Calculated properties

Q: What does r2SCAN meta-GGA give for V6Pd3Ni2Ag [C2/m]?
A: The mass per unit volume is 8.835 g/cm^3, the average nearest-neighbour interatomic distance is 2.560 Å, the a-axis lattice constant is 9.423 Å, the b-axis length is 5.218 Å, the lattice parameter c is 6.509 Å and the lattice angle β of the conventional cell is 93.07 degrees.

Q: What does r2SCAN+D3(BJ)-ATM give for the (110) surface of Ti3Ru2 [P4/mmm] (6.5 Å film) (remark: doubtful: it includes the strain energy of another functional's geometry)?
A: The specific surface energy is 2.77 J/m².

Task: estimate the r2SCAN meta-GGA result for Bi substituting for Sb (4-fold site) in LaCu2Sb2 [Cmme] (1 in 12).
Answer: substitution energy 0.46 eV

Q: What does DFT (PBEsol) give for orthorhombic InLa2 [#62]?
A: The V/N is 31.1 Å³/atom.

Task: estimate the rev-vdW-DF2 result for neutral N_i in rhombohedral CoV3Ta2 [#166] (24-atom host supercell, chemical potentials taken from the elemental phases) (remark: doubtful: it includes the strain energy of another functional's geometry).
Answer: defect formation energy -0.87 eV

Q: What does MACE-MPA-0 (machine-learned potential) give for neutral Va_S (site 1 of 3) in hexagonal CrLa3BeS7 [#173] (24-atom host supercell, chemical potentials taken from the elemental phases) (remark: not the ground state)?
A: The defect formation energy is 3.08 eV.

Task: estimate the r2SCAN meta-GGA result for monoclinic CrMo8W2(001) [#12] (slab thickness = 13.4 Å).
Answer: workfunction 3.81 eV

Task: estimate the DFT-LDA result for Hf_Sc in tetragonal MnScAsO [#129] (1 of 8 replaced).
Answer: density of states N(E) averaged over approximately EF ± 0.4 eV 0.413 states/eV per atom, spin polarization P close to the Fermi level -10.44 % and largest on-site spin moment 1.567 Bohr magnetons

Task: estimate the r2SCAN meta-GGA result for tetragonal Ga5Sc4Ca [#123].
Answer: density of states N(E) averaged over approximately EF ± 0.2 eV 0.457 states/eV per atom

Q: What does LAK give for cubic Mn8Be6Si6O24SeS [#195] (remark: not the ground state)?
A: The total magnetic moment per atom is 0.87 Bohr magnetons per atom.

Task: estimate the MACE-MPA-0 (machine-learned potential) result for Ir2Cu3Al5 [C2/m].
Answer: bulk elastic modulus 122 GPa

Q: What does r2SCAN meta-GGA give for tetragonal Pt3Rh2(101) [#139] (slab thickness = 8.1 Å)?
A: The workfunction is 5.04 eV.

Q: What does r2SCAN+SOC give for neutral Va_S (next to 1 W and 2 Zr) in orthorhombic MoWZr2S8 [#25] (24-atom host supercell, chemical potentials taken from the elemental phases) (remark: doubtful: it includes the strain energy of another functional's geometry)?
A: The defect formation energy is 2.34 eV.

Q: What does LAK give for Zr12AlGaO2 [R-3]?
A: The density of states N(E) averaged over approximately EF ± 0.4 eV is 0.760 states/eV per atom.

Task: estimate the DFT (PBEsol) result for tetragonal Al2Ni2TaGe [#139].
Answer: formation enthalpy -0.42 eV atom⁻¹

Q: What does HSEsol give for rhombohedral BiLuO2(11-20) [#166] (slab thickness = 6.8 Å) (remark: doubtful: this k-mesh is coarse for a metal)?
A: The CBM depth below vacuum is 2.60 eV.